Simulation summary

compound; symmetry; case; method; result; observed
CoNi2Si6; Immm; neutral Si-on-Ni antisite defect, simulation box of 36 atoms; DFT (PBEsol); density of states within about 0.4 eV of the Fermi energy 0.257 states/eV per atom; -
S2Se2VW; P3m1; P-on-S substitution (next to 3 W), on 1 of 8 sublattice sites; r²SCAN+D3(BJ); "density of states within about 0.4 eV of the Fermi energy 0.266 states/eV per atom; spin polarization ratio near the Fermi energy -16.40 %; M_tot per cell 3.993 μB; largest on-site spin moment 1.071 μB"; -
Co2PdSi6; P-3m1; Mo-on-Pd substitution, on 1 of 4 sublattice sites; DFT (r2SCAN); density of states within about 0.4 eV of the Fermi energy 0.258 states/eV per atom; -
Fe5Mn; P-3m1; -; r²SCAN+rVV10; "density of states within about 0.4 eV of the Fermi energy 0.728 states/eV per atom; spin polarization ratio near the Fermi energy -62.83 %; largest on-site spin moment 3.501 μB"; -
WPdGe; P-62m; -; DFT (PBE); density of states within about 0.4 eV of the Fermi energy 0.663 states/eV per atom; -
NaCl-type CSc; -; -; DFT (LDA); density of states within about 0.4 eV of the Fermi energy 0.685 states/eV per atom; -
(11-20)-oriented NiAs-type TeZr surface; P6_3/mmc; 5.6 Å thick film; DFT (PBE); density of states within about 0.4 eV of the Fermi energy 0.731 states/eV per atom; -
Ga3AsSb2; P3m1; neutral Ga interstitial, 24-atom cell; RPBE; density of states within about 0.4 eV of the Fermi energy 0.128 states/eV per atom; -
ordered Hf0.75Zr0.25N; Pmmm; C-on-N substitution (site 1 of 3), 12.5% C-doped; DFT (r2SCAN); density of states within about 0.4 eV of the Fermi energy 0.284 states/eV per atom; -
perovskite FeO3Sr; -; -; DFT (r2SCAN); "density of states within about 0.4 eV of the Fermi energy 0.168 states/eV per atom; spin polarization ratio near the Fermi energy 12.74 %; largest on-site spin moment 3.378 μB"; ordered moment 2.7 μB (cubic perovskite, for Fe, 77 K, stoichiometric, helical order)
CuGaSSe; P3m1; As-on-S substitution, 11.1% As-doped; r²SCAN+D3(BJ); density of states within about 0.4 eV of the Fermi energy 0.168 states/eV per atom; -
RuB2; Pmmn; neutral B interstitial, 24-atom cell; DFT (r2SCAN); density of states within about 0.4 eV of the Fermi energy 0.257 states/eV per atom; -